r²SCAN predicts that SrRh₂Ga₃ (space group No. 63) has an average net Bader charge per Sr atom of 1.37 e, an average net Bader charge per Rh atom of -0.87 e and an average net Bader charge per Ga atom of 0.12 e.
r²SCAN gives HfAg₂Zn₃ (space group No. 123) an average net Bader charge per Hf atom of 0.98 e, an average net Bader charge per Ag atom of -0.31 e and an average net Bader charge per Zn atom of -0.12 e.
r2SCAN+U predicts that FrVOF₃ (space group No. 55) has an average net Bader charge per Fr atom of 0.95 e, an average net Bader charge per V atom of 2.24 e, an average net Bader charge per O atom of -0.89 e and an average net Bader charge per F atom of -0.76 e.
r²SCAN gives MnSn (space group No. 191) an average net Bader charge per Mn atom of 0.28 e and an average net Bader charge per Sn atom of -0.28 e.
r2SCAN+rVV10 predicts that La₃MgAlSe₇ (space group No. 173) has an average net Bader charge per La atom of 1.88 e, an average net Bader charge per Mg atom of 1.67 e, an average net Bader charge per Al atom of 2.24 e and an average net Bader charge per Se atom of -1.36 e.
r²SCAN gives Ru2InP (space group Pmmn) an average net Bader charge per Ru atom of -0.19 e, an average net Bader charge per In atom of 0.46 e and an average net Bader charge per P atom of -0.09 e.
r²SCAN predicts that NbRuPd₂ (space group No. 123) has an average net Bader charge per Nb atom of 1.43 e, an average net Bader charge per Ru atom of -0.38 e and an average net Bader charge per Pd atom of -0.52 e.
r2SCAN+rVV10 gives RaThAs2 (space group R-3m) an average net Bader charge per Ra atom of 1.35 e, an average net Bader charge per Th atom of 2.03 e and an average net Bader charge per As atom of -1.69 e.